DFT results

Task: estimate the r²SCAN+rVV10 result for PPtRb in P-6m2.
Answer: crystallographic density Dx 6.88 g/cm³, energy above the convex hull of competing phases 130 meV atom⁻¹, crystal binding energy relative to isolated atoms 4.06 eV atom⁻¹ and DOS(EF) 0.78 per eV per atom